| formula | space group | case | theory | average O 1s binding energy (HSE06, core hole) [eV] |
|---|---|---|---|---|
| wolframite-type TaScO₄ | P2/c, monoclinic | element: O | HSE06, with a core hole and no reference | 526.32 |